Al5 Rh1 Ta1 (P4/mmm), in the unit cell of ZrRhAl<sub>5</sub>; AM05; density of electronic states g(E) within roughly 0.2 eV on either side of the Fermi level: 0.486 states/eV per atom